First-principles data

compound  symmetry  system  method  remark  result
bare monoclinic HfO2(001)  -  ordered monolayer of the phosphonic acid C11H25O4P (R-PO(OH)2 → RPO3H* + H*, R = 11-hydroxyundecyl, H* on a surface anion), 3.79 molecules per nm², 1 per cell  r²SCAN+rVV10 on rev-vdW-DF2 geometries  this kind of calculation missed its lab check; such changes were mostly too negative; includes a rearrangement of the surface  change in work function on coating (the step in the vacuum level, with no band bending) -1.52 eV
hydroxylated α-Al2O3 (0001) facet with bridge-bonded OH at a surface concentration of 15.3/nm²  -  Hf atom (bonded to 4 I, and to 3 O of the surface) of intact adsorbed HfI4, adsorbed at an areal density of 0.73/nm²  HSE06 ΔSCF on r²SCAN+rVV10 geometries  its lab check passed, but had no case like this; its calibration, in a metal, may not carry over; less sure for a transition metal in a compound  core-level Hf 4f7/2 binding energy (from the vacuum level of the adsorbate-free surface, calibrated to one measured line) 21.25 eV
zinc blende ZnSe  F-43m, No. 216  Mo interstitial  r²SCAN with HSE06 band edges  a lower state may be missing; such peaks were too low in GaN  emission peak if radiative (hole capture at charge +1) 1.01 eV
an As dangling bond (backed by two Ga and one As) near the interface of Al2O3 on As-terminated GaAs(001)  -  1.6 Å into the GaAs from interface 2, the lower As-terminated (001) face of GaAs against Al2O3, total charge 0, reaction: As• + H2 → As-H + H  r²SCAN+rVV10  one path at one site in one model; the bonds that change differ from those named; the released atom ends up bonded, not free; not checked against measurements  energy of the transition state relative to the neutral passivated site alone and a free H atom -2.09 eV; energy of the final state relative to the neutral passivated site alone and a free H atom -2.32 eV
reaction O2* → 2 O* on N-terminated ε-TaN(10-11)  -  -  r²SCAN+rVV10//rev-vdW-DF2  the same calculation in rev-vdW-DF2 missed its lab check; probably too high; it probably has a faster way to split; no saddle, as the path falls straight to the products; a reactant or product has no intact minimum  energy of the proposed path's top relative to the gas-phase reactant -5.03 eV
a-In–Ga–Zn–O with cation ratio In:Ga:Zn = 5:1:3  -  Zn atom (bonded to 4 O; 3.36 Å from the defect) at interstitial H (charge -1; as H on metal; nearest metals In at 1.8 Å, Zn at 1.9 Å, In at 2.3 Å, Ga at 2.5 Å and Zn at 3.4 Å)  HSE06 on r²SCAN geometries  such values missed their lab check; a learned potential made the glass; usually not the lowest form at this charge  quadrupole coupling C_Q of ⁶⁷Zn 14.9 MHz
product complex of the gas-phase reaction Hf(N(CH3)2)3Cp + Si(OH)(NH2)3 → Hf(OSi(NH2)3)(N(CH3)2)3 + CpH  -  singlet; second reactant: a molecular model of a silanol on nitride; surface modeled: silicon nitride  PBE0-D3(BJ)//ωB97X-D3(BJ)  not checked against measurements  enthalpy at 298 K relative to the separated reactants -41.6 kJ/mol
activated complex for oxygen diffusion into the (111) face of Al3Sc terminated by aluminum and scandium  -  most weakly bound O adatom at a coverage of 4.6 atoms/nm² (4 per cell), the rest remaining adsorbed, between its most stable surface site and its most stable subsurface site within 2.15 Å of the surface  rev-vdW-DF2  -  vibrational frequency of O in the fixed host (lower of two modes across the path) 448 cm⁻¹; vibrational frequency of O in the fixed host (higher of two modes across the path) 714 cm⁻¹
Al(CH3)2ClI* → Al(CH3)ClI* + CH3* on Al-terminated Al3Ta(110)  -  -  harmonic transition-state theory on optB88-vdW//rev-vdW-DF2  the same calculation in rev-vdW-DF2 missed its lab check on barriers; the barrier may be too low, as DFT didn't follow the whole path  log10 of the forward rate constant in s⁻¹ (200 °C) 1.1; log10 of the forward rate constant in s⁻¹ (300 °C) 2.9; log10 of the forward rate constant in s⁻¹ (400 °C) 4.2; log10 of the backward rate constant in s⁻¹ (300 °C, per site at unit coverages) -0.1
Si dangling bond (three Si back-bonds) near the interface of SiO2 on Si0.75Ge0.25(001) coherently strained to Si  -  0.8 Å into the Si0.75Ge0.25 from interface 2, total charge -1, reaction: Si-H + H in a bond of the channel → bare Si + H2  HISS  one path at one site in one model; the bonds that change differ from those named; the products have a lower arrangement; the same calculation in HSE06 missed its lab check  energy of the final state relative to the neutral dangling bond alone, H2 in the gas and an electron at the conduction edge of Si0.75Ge0.25 0.52 eV
bcc W(110) / Si-terminated fluorite CoSi2(111) junction  -  written bottom/top, 12:7 surface unit cells matched, mismatch strain up to 1.4%, each crystal twisted by 24° from the previous one (close-packed rows)  PBEsol + Landauer transport  the same calculation in r2SCAN missed its lab check on sharp joins of pure metals; an idealized interface  specific resistance 2.13 fΩ m²; mean electron reflection probability (incident from the lower W) 65.7 %; mean electron reflection probability (incident from the upper CoSi2) 63.5 %; Landauer conductance per area 0.3027 ×10¹⁵ S/m²
sodium–titanium neutral-atom pair in isolation  -  lowest-energy electronic solution found  scalar-relativistic r²SCAN  -  highest occupied orbital energy (2.6 Å apart) -2.70 eV
O_i in a-InGaZnO4  -  at a site where it rests at charge 0 as a peroxide ion, with O bonded to Ga at 2.00 Å, Zn at 2.28 Å, and O bonded to Ga at 1.93 Å, Zn at 2.14 Å, In at 2.43 Å  HSE06  a learned potential made the glass; not checked against measurements, and a related check on crystals missed; the RPA puts such levels lower in energy; one site in one model; includes a lasting rearrangement of the glass  transition level below conduction band (0/-2) 0.83 eV
germanium–lead neutral-atom pair in isolation  -  lowest unrestricted SCF solution located  scalar-relativistic PBE0  unlike r2SCAN's  net number of unpaired spins (0.4 Å apart) 2; net number of unpaired spins (0.45 Å apart) 2
bare Mo(110)  -  reaction InMe3 → InMe2* + Me* (InMe3 = trimethylindium) at a full inhibitor layer of butanethiol (bound by BuSH → C4H9S* + ½ H2; 5.9 per nm²), less one molecule per cell,, 1.54 nm² cell, gas at 10 Pa  transition-state theory on optB88-vdW//r²SCAN+rVV10  not checked against measurements; from a constrained structure, not a true saddle; the inhibitors move aside, over an unknown barrier; the top may be a constrained point on the way into the layer; with estimated vibrations  Arrhenius activation energy of the reaction from the adsorbed state (250 °C) 0.71 eV; log10 of the rate constant of the reaction from the adsorbed state in s⁻¹ (250 °C) 4.2; log10 of the reaction probability per collision (250 °C) -7.6
cubic RuAl  Pm-3m, No. 221  Nb substituting for Al at the (112) antiphase boundary, shift vector 1/2[11-1], laterally offset from the ideal fault structure  RPBE on r²SCAN geometries  not checked against measurements; may be too low, as whole planes slid  segregation energy (on the site nearest the fault plane, negative if bound) 0.286 eV; segregation energy (on the lowest site near the fault, negative if bound) 0.210 eV